Simulation summary

Calculations on a C atom occupying a N lattice site (site 5 of 8) in monoclinic GeN₈Si₅ in Pm (12.5% C doping) with r²SCAN yield a net spin moment of the cell of 1 μB and a largest spin moment on one atom of 0.381 μB.

With PBE+rVV10L, we obtain for a Ge atom occupying a Ga lattice site (site 3 of 4) in trigonal Ga₄SSe₃ in P3m1 ((0001)-oriented, in-plane biaxial strain of -2.4%, 1 of 16 sites doped) (remark: doubtful: the moment doesn't fit the electron count, so bands are partly filled on this k-mesh) a net spin moment of the cell of 0.516 μB and a largest spin moment on one atom of 0.081 μB.

Calculations on a neutral Sr vacancy (site 2 of 2) in orthorhombic MgN₄Sr₄Zn in Cmmm (30-atom supercell) with LDA (remark: doubtful: the moment doesn't fit the electron count, so bands are partly filled on this k-mesh) yield a net spin moment of the cell of 1.117 μB and a largest spin moment on one atom of 0.248 μB.

Calculations on N substituting for O (site 2 of 2) in Na2AgCuO4 in P-1 (1 in 12) with GGA-PBE yield a net spin moment of the cell of 1 μB and a largest spin moment on one atom of 0.555 μB.

With GGA-PBE, we obtain for an In atom occupying a Ge lattice site in orthorhombic GeN₄Si₂ in Imma (1 of 4 replaced) (remark: doubtful) a net spin moment of the cell of 0.105 μB and a largest spin moment on one atom of 0.016 μB.

With GGA-PBE, we obtain for a neutral Mg vacancy in MgO in Fm-3m (54-atom cell) a net spin moment of the cell of 2 μB and a largest spin moment on one atom of 0.228 μB.

With PBE+D3(BJ), we obtain for a neutral Sn vacancy in tetragonal O₄SiSn in P4̄2₁m (24-atom supercell) a net spin moment of the cell of 3.967 μB and a largest spin moment on one atom of 0.515 μB.

With PBE0, we obtain for In substituting for Zn in KZnP in P63/mmc (under -1% of biaxial strain in the (0001) plane, 1 in 8) (remark: doubtful) a net spin moment of the cell of 0.000 μB and a largest spin moment on one atom of 0.000 μB.

With GGA-PBE, we obtain for Zn substituting for Al in YAlO3 in R-3c (1 in 8) a net spin moment of the cell of 0.999 μB and a largest spin moment on one atom of 0.112 μB.

With GGA-PBE, we obtain for a neutral Ge vacancy in monoclinic GeN₂OSi in Cm (biaxial ε∥ = -1.5%, (001) plane in the ordered lattice's basis, cell size 35 atoms) (remark: doubtful) a net spin moment of the cell of 2 μB.

With GGA-PBE, we obtain for a N substitutional in diamond cubic Si (1 of 32 replaced) a net spin moment of the cell of 0.926 μB and a largest spin moment on one atom of 0.054 μB.

Calculations on a neutral La vacancy (7-fold site) in orthorhombic La₂O₇Ti₂ in Cmc2₁ (44-atom supercell) with r2SCAN+D3(BJ)-ATM yield a net spin moment of the cell of 3 μB and a largest spin moment on one atom of 0.671 μB.

Calculations on a neutral O vacancy (site 2 of 2) in tetragonal O₃W in P4/mmm (biaxial ε∥ = -1% on (001), 32 atoms/cell) with GGA-PBEsol (remark: doubtful) yield a net spin moment of the cell of 0.319 μB and a largest spin moment on one atom of 0.060 μB.

Calculations on N substituting for O (site 6 of 6) in K3TaNb2O9 in Cm (5.56% N) with r²SCAN yield a net spin moment of the cell of 1.002 μB and a largest spin moment on one atom of 0.542 μB.

Calculations on an In atom occupying a Pb lattice site (site 3 of 4) in tetragonal O₃Pb₂Zn in P4mm (25% In doping) with rev-vdW-DF2 yield a net spin moment of the cell of 0.972 μB and a largest spin moment on one atom of 0.258 μB.

Calculations on a neutral O interstitial in ilmenite-type MnO₃Sn (40-atom supercell) with vdW-DF-C09 (remark: doubtful: the k-mesh, or the interpolation on it, may be too coarse) yield a net spin moment of the cell of 0.074 μB.